Zr4AuIn3 in P4/mmm, tetragonal, substitutional Ta on the Zr site (Ta_Zr) (next to 8 In and 4 Zr), 1 in 16 by r2SCAN+SOC => density of states within about 0.4 eV of the Fermi level 0.620 states/eV per atom
ZrAu4 in I4/mmm by DFT (PBEsol) (remark: doubtful: a reported test of magnetic order or of stability may not show what is said of it) => density of states within about 0.4 eV of the Fermi level 0.477 states/eV per atom, shear modulus (Hill average) 27.08 GPa, Young's modulus (Hill average) 77.00 GPa
In3LaY2Ga3 in Amm2 by hybrid DFT (HSE06) => density of states within about 0.4 eV of the Fermi level 0.467 states/eV per atom
HfRh6Ge3P in P-6m2, hexagonal, substitutional Sn on the Ge site (Sn_Ge), 1 in 9 by hybrid DFT (HSE06) => density of states within about 0.4 eV of the Fermi level 0.323 states/eV per atom
RuRh2Pt6 in C2/m, monoclinic by DFT (PBEsol) => density of states within about 0.4 eV of the Fermi level 1.461 states/eV per atom
Y6BiP2Te3 in P-1, triclinic, substitutional Gd on the Y site (Gd_Y) (next to 1 Bi, 2 P and 3 Te), 1 in 18 by hybrid DFT (HSE06) => density of states within about 0.4 eV of the Fermi level 0.276 states/eV per atom, spin polarisation near the Fermi level 0.01 %, net spin moment of the cell 7.15 μB, largest spin moment on one atom 7.114 μB
Mg3Ru2Ga3 in P-62m, hexagonal, substitutional Ni on the Ru site (Ni_Ru), 1 in 6 by WC => density of states within about 0.4 eV of the Fermi level 0.482 states/eV per atom
Sr2Pt4Zn3Al in P-4m2, tetragonal, neutral vacant Zn site (Va_Zn) (4-fold site), 40-atom cell by DFT (r2SCAN) => density of states within about 0.4 eV of the Fermi level 0.317 states/eV per atom
CaLa3Se4 in Cmmm, orthorhombic, neutral vacant Se site (Va_Se) (next to 1 Ca and 5 La), 32-atom cell by r2SCAN+D3(BJ)-ATM+SOC => density of states within about 0.4 eV of the Fermi level 0.525 states/eV per atom
FeIr4Co3 in C2/m, monoclinic, substitutional Ru on the Ir site (Ru_Ir), 1 in 16 by DFT (r2SCAN) (remark: doubtful) => density of states within about 0.4 eV of the Fermi level 1.163 states/eV per atom, spin polarisation near the Fermi level -3.40 %, largest spin moment on one atom 3.177 μB
MoNi2Si3 in R3m, rhombohedral, substitutional Nb on the Mo site (Nb_Mo), 1 in 4 by hybrid DFT (HSE06) => density of states within about 0.4 eV of the Fermi level 0.268 states/eV per atom
Ga7N3Sb2As2 in P1 by DFT (PBEsol) => density of states within about 0.4 eV of the Fermi level 0.115 states/eV per atom, energy of mixing from Ga7N3As4 and Ga7N3Sb4 in the R3 structure 17.10 meV/atom
pyrite-type PdSe2 by vdW-DF => density of states within about 0.4 eV of the Fermi level 0.558 states/eV per atom
TiNb3C2N2 in R3m, rhombohedral, neutral interstitial H atom (H_i), 32-atom cell by DFT (PBEsol) => density of states within about 0.4 eV of the Fermi level 0.328 states/eV per atom
SnGe2 in I-4m2, tetragonal by DFT (PBEsol) => density of states within about 0.4 eV of the Fermi level 0.084 states/eV per atom
Ag3SiTe4 in Pmn2_1, orthorhombic by DFT-LDA => density of states within about 0.4 eV of the Fermi level 0.540 states/eV per atom